Computed values

Q: What does LAK on r2SCAN geometries give for 3C-SiC (space group F-43m) doped with 1.5×10²¹ cm⁻³ O occupying 3.12% of the Si sites (periodic array of neutral dopants, at the undoped r2SCAN lattice, site symmetry mm2, no spin-orbit coupling) (remark: not checked against measurements)?
A: The atom-projected weight of O at the conduction band edge EC is 1.4 % and the CBM spin splitting (minority − majority) is -0.018 eV.